When holes in monoclinic Ag2BiScS4 (No. 10) is calculated with r²SCAN with spin–orbit coupling (remark: The undoped crystal's own electrons and holes change the coefficient by 10 μV/K or more up to 10¹⁸ per cm³ at 900 K, and the second set's often at heavier doping and lower temperature too. Those values hang on the gap, and on giving electrons and holes the same relaxation time. r2SCAN usually makes a gap too narrow. HSE06 gives these bands a gap of 1.15 eV), the (S²σ/τ)_max at T = 300 K is 25 ×10¹⁰ W/(m K² s), the (S²σ/τ)_max at T = 600 K is 60 ×10¹⁰ W/(m K² s) and the (S²σ/τ)_max at T = 900 K is 88 ×10¹⁰ W/(m K² s).